Simulation summary

DFT-LDA gives α-Li₂O ((001) biaxial strain, ε = +1%) an orientationally averaged effective hole mass (harmonic average) of 1.320 m_e, a strain energy Es of 0.926 meV/atom and a mean in-plane normal stress in the tension-positive convention of 2.421 GPa.